First-principles data

Task: estimate the rev-vdW-DF2 result for SiH3 adsorbed on Ru/Si-terminated CsCl-type RuSi(110) precovered with 16.5 Ru per nm² (cell cross-section 0.97 nm^2) (remark: this method missed its lab check on clean surfaces; the program warned about an electronic state).
Answer: formation energy (reference species: SiH4(g), H2(g)) -2.19 eV and shift in adsorption energy vs. the clean surface (positive if weaker) -0.85 eV

Q: What does r²SCAN + a Boltzmann size-effect model give for the Ca-Ag compound CaAg2 (Imma, No. 74) ((100) surface orientation, [010] transport direction, no grain boundaries, purely diffuse surface scattering) (remark: not checked against measurements; its bulk resistivity comes from a calculation that missed its lab check)?
A: The 295 K resistivity of a 5 nm-thick film is 21.4 μΩ-cm, the 295 K resistivity of a 10 nm-thick film is 16.4 μΩ-cm and the 295 K resistivity of a 20 nm-thick film is 13.4 μΩ-cm.

Task: estimate the DFT-HSE06 result for a pair made of Si replacing In and a vacant P site in zinc-blende indium phosphide (charge +1, spin 1/2, about Cs symmetry, nucleus: In with 4 P at 2.54 to 2.61 Å, 4.03 Å from the atom with the most spin, mean of 2 alike).
Answer: Voronoi spin population of the atom 0.028 electrons, site-projected net spin of s character (PAW sphere) 0.007 electrons, p contribution to the site's PAW-sphere spin magnetisation 0.022 electrons and atomic d spin population ρ_d (PAW sphere) 0.004 electrons

Task: estimate the ωB97X-D3(BJ) result for the protolytic ligand exchange Ir(acac)(CO)2 + CH3SH → Ir(CH3S)(CO)2 + Hacac in the gas phase (Hacac: acetylacetone (enol), acac: acetylacetonate).
Answer: entropy change of the reaction at 298 K and 1 bar 20.6 J/(mol K) and ZPE correction to ΔH_rxn 4.0 kJ mol⁻¹

Task: estimate the r²SCAN+rVV10 result for the band of the Si-H stretch of SiH bonded to Ge and two Si (one mode per cell) at the reacting site after the step SiH2* → SiH* + H* (bridging neighbouring atoms of two dimers in one row (Ge and Ge)) on otherwise clean Si(001)-2×1 (2.4 nm² cell) (remark: not checked against measurements; the product may have lower forms).
Answer: integrated IR absorption intensity per cell, polarised along the surface normal 10 km/mol

Task: estimate the DFT-HSE06 result for Sb replacing Si in sinoite (disilicon dinitride oxide) (remark: a charge may not be stable; an unsure finite-size correction; the carriers may be the host's own; the host's gap may be too narrow; this method missed its lab check).
Answer: (5−/3−) transition level below the conduction band 0.15 eV

Task: estimate the DD-r²SCAN result for the Ag interstitial in corundum (alumina) (global-minimum configuration found for each charge state) (remark: the same atoms are lower as another defect; not checked against measurements).
Answer: relaxation volume at charge +1, Fermi level at the top of the valence band 18.0 Å³, relaxation volume of the defect with charge +1, electron chemical potential at the CBM 26.1 Å³, strain derivative of the defect formation energy, dE_f/dε, for biaxial tension in the (001) plane, q = +1, E_F at the VBM -288 meV/% and linear coefficient of E_f(ε) for uniaxial stress in the [100] direction, ε > 0 in tension, charge state +1, ε_F at the VBM -102 meV/%

Q: What does RPBE//r²SCAN+rVV10 give for the reaction O-H* + Sn(dmamp)2 → O-Sn(dmamp)* + Hdmamp (first ligand exchange; dmamp = 1-dimethylamino-2-methyl-2-propoxo) on hydroxylated rutile-SnO2(110) carrying 4.7 terminal OH nm⁻² and 4.7 bridging OH nm⁻² (periodic surface cell, 1.29 nm²) (remark: not checked against measurements; sensitive to the slab's thickness)?
A: The pre-reaction adsorption energy, negative when bound is 0.25 eV, the reaction energy ΔE, separated reactants → separated products is -0.06 eV, the energy of the separated products relative to the separated reactants, at the best site found is -0.29 eV, the pre-desorption reaction energy, from separated reactants to adsorbed products is 0.89 eV and the E_des of the gaseous product is -0.96 eV.

Task: estimate the DFT-HSE06 result for a pair made of Li replacing Ga and N replacing O in beta-gallium oxide (charge +2, spin 1/2, on the Ga site with 4 O at a mean 1.84 Å and the O site with 3 Ga at a mean 1.87 Å, about C1 symmetry, nucleus: N with 2 O at 1.33 to 1.34 Å, 1 Ga at 2.06 Å and 1 Li at 2.15 Å, part of the defect and with the most spin).
Answer: isotropic part of the nitrogen-14 hyperfine tensor 44.3 MHz, dipolar hyperfine coupling T of ¹⁴N (A∥ = A_iso + 2T) 34.6 MHz, ¹⁴N NQCC 4.41 MHz, electric field gradient asymmetry parameter 0.62, Voronoi spin population of the atom 0.564 electrons and site-projected net spin of s character (PAW sphere) 0.022 electrons

Q: What does HSE06 on r²SCAN geometries give for an O atom (bonded to 1 Ga and 2 Zn; 3.29 Å from the defect) at interstitial H (charge +1; as a hydroxyl; nearest metals Zn at 2.5 Å, Zn at 2.5 Å, Ga at 2.7 Å, Zn at 2.9 Å and Zn at 3.3 Å) in amorphous Ga-Zn-O with Ga:Zn = 1:5 (remark: such values missed their lab check; a learned potential made the glass)?
A: The ¹⁷O quadrupole coupling C_Q (eQV_zz/h) is 5.75 MHz.

Task: estimate the ωB97M-V/SMD//B3LYP-D4 result for the aqueous oxidation of the Ge-Ge bond of Ge(OGeH3)3-GeH3 (a cluster model of germanium under its native oxide) by HO2⁻ (multistep oxidation in 1 M etchant with 3 extra explicit solvent waters) (remark: this method missed its lab check).
Answer: electronic energy ΔE of the prereaction complex referenced to the free reactants -44.0 kJ mol⁻¹, TS1 electronic energy relative to the free reactants (Ge-O bond forms) -41.8 kJ mol⁻¹, electronic energy of the adduct intermediate relative to the separated reactants -68.9 kJ mol⁻¹ and electronic energy of the exit-channel complex relative to the separated-reactant asymptote -428.2 kJ mol⁻¹

Q: What does HSE06 ΔSCF give for a Hf atom (bonded to 6 O at 1.98 to 2.28 Å; 3.0 Å from the defect's centre; 1.7 Å into the amorphous HfO2 from the interface) at N on O's site with added H (charge +6; 1.2 Å into the amorphous In3GaZn2O8 from the interface) in a stack of a-HfO2/a-In3GaZn2O8 stack (remark: atoms' shifts narrowly missed their lab check; one small model of the interface; includes a wider rearrangement of the stack; atoms move off their sites; the frozen core made Hf's shifts 21% too large in test molecules)?
A: The ΔBE(Hf 4f) vs. the interior mean of defect-free amorphous HfO2 is 1.23 eV.

Q: What does r²SCAN+rVV10 give for the etch step (*Ge)(*GeH)2GeH + HCl(g) → (*GeH)2GeHCl + *GeH (HCl breaking the Ge-Ge back bond) on H/Ge(110) at a coverage of one H on every top-layer Ge atom (supercell cross-section 1.36 nm²)?
A: The difference in outward supercell dipole between the transition state and the starting surface (TS minus surface) is 0.01 e Å, the Hirshfeld charge at the saddle point on the Cl atom taking part in the reaction is 0.00 e, the Hirshfeld charge at the saddle point on the H atom taking part in the reaction is 0.03 e and the Δμ_⊥ per cell (initial surface → adsorbed products, outward positive) is -0.15 e Å.

Q: What does HSE06 on r²SCAN geometries give for a Ga atom (bonded to 5 O; 3.71 Å from the defect) at interstitial H (charge -1; as a hydroxyl; nearest metals Ga at 2.3 Å, Ga at 2.5 Å, Ga at 2.6 Å, Ga at 2.7 Å and Ga at 2.7 Å) in amorphous In-Ga-O with In:Ga = 1:5 (remark: such values missed their lab check; a learned potential made the glass; metals trap two of the electrons, and in HSE06 such forms are almost never as stable as charge +1; includes a lasting rearrangement of the glass)?
A: The C_Q(⁷¹Ga) is 9.7 MHz.

Q: What does DFT-r2SCAN give for As substituting for Ga at the As-core 60° perfect dislocation in gallium arsenide (GaAs) (F-43m, No. 216) (Burgers vector 1/2⟨110⟩, line along ⟨110⟩, glide plane (111), core structure: glide set, with a 5/7 ring and a single period, one defect per 16.0 Å of line) (remark: this method missed its lab check in Si)?
A: The E_b to the dislocation (E_b > 0 attractive), E_F at midgap, q_core = 0, q_bulk = +1 is 0.90 eV, the binding energy to the dislocation in charge state +2 (positive = attractive) is 0.90 eV, the binding energy to the dislocation in charge state +1 (positive = attractive) is 0.74 eV and the binding energy to the dislocation in charge state 0 (positive = attractive) is 1.03 eV.

Task: estimate the HISS result for an O vacancy with added N near the interface of HfO2/SiO2 on Si0.75Ge0.25(001) strained to Si (interface 1: top Si0.75Ge0.25(001) face/a-SiO2, site 0.1 Å into the SiO2) (remark: one site in one model; shallow levels aren't counted).
Answer: stable charge state q at E_F = E_V (Si0.75Ge0.25) 0.00 e and stable defect charge state at E_F = E_C of Si0.75Ge0.25 -1 e